Computed values

Y-Sc-Cu compound YScCu2 (#123)
functional: DFT (r2SCAN)
unscreened plasma frequency: 5.14 eV
rms Fermi velocity ⟨v_F²⟩^(1/2): 5.78 ×10⁵ m/s
product of electrical resistivity ρ and carrier mean free path λ: 11.1 ×10⁻¹⁶ Ω m²
plasma frequency along the direction where it is lowest: 5.05 eV
maximum plasma energy ħω_p: 5.32 eV
product of bulk resistivity and mean free path (ρ_0λ) along the optimal axis: 10.1 ×10⁻¹⁶ Ω m²

HfCoNiPt (Pmmm)
functional: DFT (r2SCAN)
absorptive part of the interband relative permittivity at 3 eV: 24
absorptive part of the interband relative permittivity at 5 eV: 7.6